Within DFT (PBEsol), ordered Si0.5Ge0.5 (R3m) ((0001) plane strained biaxially by +2.4%, remaining dimensions unchanged) is found to have an energy relative to the unstrained cell of 15.03 meV/atom and a mean in-plane stress, positive in tension of 4.453 GPa.